First-principles data

[MACE-MPA-0 (machine-learned potential)] enargite (Cu3AsS4), under biaxial strain of +1% in the (100) plane: lowest optical phonon at the zone centre (negative if imaginary) = 59.12 cm⁻¹
[SevenNet-0 (machine-learned potential)] trigonal SnZn2Pt2 (P-3m1): formation energy = -0.44 eV per atom
[HSE06+D3(BJ)] trigonal MoTaS3Te (P3m1), under biaxial strain of +1% in the (0001) plane: calculated band gap = 0.00 eV
[MGGAC] orthorhombic Al3Ga2P3As2 (Imm2): calculated smallest direct gap = 2.333 eV
[HISS] orthorhombic CoB (Pnma), under biaxial strain of +0.8% in the (001) plane: energy relative to the unstrained cell = 1.746 meV/atom, mean in-plane stress, positive in tension = 4.619 GPa
[DFT-PBEsol] BaPbSe2 (P4/mmm): formation energy = -1.28 eV per atom
[DFT-r2SCAN] orthorhombic YNaSeTe (I212121), (001) biaxial strain, ε_∥ = +1.6%, ε_⊥ = 0 (remark: without LO-TO splitting): highest zone-center phonon frequency = 220 cm⁻¹
[r2SCAN+SOC] rhombohedral SnIn2Au3 (R32): volume = 22.3 Å³ per atom
[DFT-PBEsol] tetragonal IrLa2Ca2 (P4/mmm): resistivity times mean free path, ρλ (in the basal plane) = 24.57 10⁻¹⁶ Ω m², Poisson's ratio (Hill average) = 0.296, longitudinal speed of sound in a polycrystal = 3.705 km/s, transverse speed of sound in a polycrystal = 1.993 km/s, elastic Debye temperature = 201.5 K
[PET-OMAD-S (machine-learned potential)] tetragonal Mo2LaB2N (I4/mmm): lowest optical phonon at the zone centre (negative if imaginary) = 92.16 cm⁻¹
[GFN1-xTB (tight binding)] Ag8Al (I4/mmm): elastic constant C44 = 27.37 GPa, Poisson's ratio (Hill average) = 0.412, longitudinal speed of sound in a polycrystal = 3.780 km/s, transverse speed of sound in a polycrystal = 1.463 km/s, elastic Debye temperature = 186.6 K
[DFT (LDA)] rhombohedral SnPb4Se2Te3 (R3m): calculated band gap = 0.33 eV
[DFT-r2SCAN] orthorhombic Ga2Ag3Ca (Cmmm), under biaxial strain of -2% in the (001) plane (remark: doubtful): energy relative to the unstrained cell = 7.103 meV/atom
[r2SCAN+SOC] tetragonal In2MoTi3 (P4/mmm): formation energy = -0.28 eV per atom
[DFT-PBEsol] rhombohedral Nb6CN5 (R32): lowest optical phonon at the zone centre (negative if imaginary) = 205.1 cm⁻¹, resistivity from phonons at 300 K (in the basal plane) = 17.59 μΩ cm, resistivity from phonons at 300 K (along c) = 26.27 μΩ cm, electron-phonon coupling constant λ = 0.185, electrons' mean free path at 300 K = 9.688 nm
[DFT-r2SCAN] BeCdHgS3 (Cm): lowest optical phonon at the zone centre (negative if imaginary) = 34.99 cm⁻¹, mean lattice thermal conductivity at 300 K = 2.385 W/(m K), mean lattice thermal conductivity at 300 K with a single isotope of each element = 2.401 W/(m K)